Simulation summary

r2SCAN+rVV10 run on low-cristobalite SiO2(101) (single-silanol coverage: 4.9 nm⁻²), band of the bend of OH bonded to Si (mixed with the Si-O stretch of OH bonded to Si; motion of the slab's own bonds; one mode per cell) at the reacting site before the step O-H* + SiH3(NiPr2) → O-SiH3* + HNiPr2, 1.6 nm² cell (remark: not checked against measurements) finished: integrated IR absorption intensity per cell, polarised along the surface normal = 2.2 km/mol